crystal, theory, remark, bond dissociation energy at 0 K [eV]
gas-phase dissociation Sn(nBu)Cl3 → Sn(nBu)Cl2 + Cl, r²SCAN-D4//ωB97X-D3(BJ), not checked against measurements, 3.71
the gas-phase dissociation GaH(OEt) → GaH + OEt, r²SCAN-D4//ωB97X-D3(BJ), not checked against measurements; a structure keeps a stray imaginary mode, 2.39
gas-phase dissociation WCp2H → WCpH + Cp, PBE0-D3(BJ)//ωB97X-D3(BJ), not checked against measurements, 5.36
gas-phase dissociation HfEt(NMe2) → Hf(NMe2) + C2H5, CCSD(T)//ωB97X-D3(BJ), not checked against measurements; the spin-orbit correction may lower a closed shell slightly too much, 2.85
gas-phase dissociation AlMePh → AlMe + Ph, ωB97M-V//ωB97X-D3(BJ), not checked against measurements, 2.20
the gas-phase dissociation MoO2HCl → MoO2Cl + H, ωB97M-V//ωB97X-D3(BJ), not checked against measurements, 2.92
gas-phase dissociation TiH(NHMe)3 → Ti(NHMe)3 + H, r²SCAN-D4//ωB97X-D3(BJ), not checked against measurements, 2.80
gas-phase dissociation AlMe2(OCH2CF3) → AlMe2 + OCH2CF3, r²SCAN-D4//ωB97X-D3(BJ), not checked against measurements, 4.92
the gas-phase dissociation IrH(PF3)3 → IrH(PF3)2 + PF3, B2GP-PLYP-D3(BJ)//ωB97X-D3(BJ), not checked against measurements, 2.31
the gas-phase dissociation PI → P + I, r²SCAN-D4//ωB97X-D3(BJ), not checked against measurements, 2.34
gas-phase dissociation SiH2Ph → SiH2 + Ph, B2GP-PLYP-D3(BJ)//ωB97X-D3(BJ), not checked against measurements, 3.34
dissociation of WF4 into WF3 and F in the gas phase, PBE0-D3(BJ)//ωB97X-D3(BJ), not checked against measurements; a ground state's spin is unsure, 5.20